DFT results

formula & space group & system & functional & remark & migration barrier for diffusion in three dimensions (without zero-point energy) [eV] & migration barrier for diffusion in three dimensions (with zero-point energy from r2SCAN) [eV] \\
\hline
Al₃Ru₂ & #139 & bromine diffusing interstitially & r²SCAN+rVV10 on rescaled r²SCAN geometries & not checked against measurements; the small cell strains the interstitial, raising its energy; the small cell strains the saddle, raising its energy; reaching this path from the most stable site may cost more & 3.21 & 3.20 \\